Computed values

With PBEsol+D3(BJ), we obtain for NpS [Pm-3m] a density of states within about 0.2 eV of the Fermi energy of 2.140 states/eV per atom, an average vF of 1.905 10⁵ m/s, a spin polarization near the Fermi level of 80.79 %, a Hill shear modulus of 62.89 GPa, a Young's modulus E in the Hill approximation of 161.0 GPa and a C11 of 203.2 GPa. With HSE06, we obtain for YNiMn intermetallic [Pmma] a density of states within about 0.2 eV of the Fermi energy of 0.574 states/eV per atom. With OFR2, we obtain for Ge4SiC5 [R3m] a density of states within about 0.2 eV of the Fermi energy of 0.157 states/eV per atom. With MVS, we obtain for Ir3PtAl4 intermetallic [P2/m] a density of states within about 0.2 eV of the Fermi energy of 0.322 states/eV per atom.